## N2* → 2 N* on Co(0001)
RPBE//rev-vdW-DF2 results
remark: not checked against measurements
surface reaction energy ΔE, each adsorbate in its own cell: 0.18 eV

## gaseous RuOF3⁺, triplet, cation of: trifluorooxoruthenium
B2GP-PLYP-D3(BJ)//ωB97X-D3(BJ) results
remark: the singlet is spin-contaminated, so the true gap is probably about twice this
singlet–triplet electronic energy gap (ES − ET): 0.17 eV

## non-polar Pbcn phase of ZrO2 with 37.5% of the cations replaced by Sn, σ = 0, single SQS configuration, Zr20Sn12O64
r2SCAN+rVV10 results
Sn effective coordination number: 5.9
mean Sn bond length: 2.068 Å
Zr effective coordination number: 5.7
mean Zr bond length: 2.093 Å
O effective coordination number: 2.9
mean O bond length: 2.083 Å

## lone W ad-atom on Re(0001)
r2SCAN+rVV10 results
remark: this method missed its lab check on barriers
hopping barrier along the easiest diffusion direction: 0.355 eV